With PBEsol, we obtain for N replacing O (N_O) (site 3 of 3) in ZrPb2GeO6 (space group I4mm, tetragonal) (8.33% N substitution) (remark: doubtful) a largest local magnetic moment (spin contribution) of 0.261 μ_B.
With MEAM (force field), we obtain for AlMg (space group Pmma, orthorhombic) a Γ-point frequency of the computational cell's topmost phonon branch of 298.4 1/cm and a ΔH_mix from the P63/mmc end members Mg and Al of -17.34 meV per atom.
Calculations on a neutral Cd-site vacancy (V_Cd) in In2CdSe4 (space group P-42m, tetragonal) (28-atom simulation cell, with respect to the elemental phases) with SevenNet-l3i5 (machine-learned potential) yield a formation energy E_f of 2.5 eV.
Calculations on the (10-10) surface of NbMn (space group R-3m) (4.3 Å film) with PBE (remark: doubtful) yield a calculated bandgap energy of 0.0 eV.
With PET-OMAD-S+D3(BJ) (machine-learned potential), we obtain for Al2Ga4P5N (space group C2, monoclinic) a formation energy from the elements of -0.5 eV/atom.
Calculations on Sn substituting for In (next to 4 As) in In2AsSb (space group P-4m2) (6.25% Sn) with PBE yield a calculated energy gap between occupied and unoccupied states of 0.000 eV.
Calculations on a neutral Cd-site vacancy (V_Cd) in SnCdO3 (space group C2/m, monoclinic) (30-site supercell) with PBE yield a total spin moment per cell of 2 μ_B and a largest local magnetic moment (spin contribution) of 0.346 μ_B.
With PBE, we obtain for Fe8PbSbAs2 (space group I4mm) a mean density of states in a window of roughly ±0.4 eV centred on E_F of 0.869 states/eV per atom, an electron spin polarization in an energy window around E_F of -23.95 % and a largest local magnetic moment (spin contribution) of 2.493 μ_B.